When tetragonal AgGaS$_2$ is calculated with DFT (r2SCAN), the theoretical density is 4.668 g/cm3, the mean nearest-neighbour distance is 2.354 Å, the length of lattice vector a is 5.749 Å, the unit-cell parameter c is 10.41 Å and the mean distance d$_{avg}$ of the 4 nearest atoms from the Ga site is 2.287 Å. In experiments on AgGaS2 (I-42d), the density is 4.7 g/cm³ and a = 5.755 Å. We ran DFT (r2SCAN) on rhombohedral In$_5$NAs$_3$Sb (R3m) and found that its minimum optical phonon frequency ω$_{min}$ at the Γ point (imaginary modes negative) is 28.03 cm-1. When ScAl2N3 (I-4m2) is calculated with DFT (LDA) (remark: doubtful), the orientationally averaged effective hole mass (harmonic average) is 1.758 m₀. When tetragonal ordered LiMg$_{0.5}$Zn$_{0.5}$As (P-4m2) is calculated with DFT-PBEsol (remark: without LO-TO splitting), the highest optical phonon frequency at Γ is 347 cm-1. We ran HISS on tetragonal ScZr$_2$MgN (P4/mmm) (+2.4% biaxial strain in the (001) plane, other dimensions held) (remark: without LO-TO splitting) and found that its highest optical phonon frequency at Γ is 514 cm-1. When monoclinic TiSi$_3$Ge$_4$ (Pm) is calculated with hybrid DFT (HSE06), the calculated band gap is 0.00 eV. When tetragonal ScRhIr$_2$ (P4/mmm) is calculated with DFT (r2SCAN), the calculated band gap is 0.00 eV. When orthorhombic Sn$_2$Ge$_4$SiC (Fmm2) (+2.4% uniaxial strain along [001], other dimensions held) is calculated with DFT-PBEsol (remark: without LO-TO splitting), the highest optical phonon frequency at Γ is 531 cm-1.